Y2PtGe (space group P21/m); r2SCAN meta-GGA; elastic constant (C46): 0.4 GPa
ZrMn2BC (space group Cmcm); r2SCAN meta-GGA; elastic constant (C11): 329 GPa; elastic constant (C12): 141 GPa; elastic constant (C13): 122 GPa; elastic constant (C22): 312 GPa; elastic constant (C23): 70.4 GPa; elastic constant (C33): 418 GPa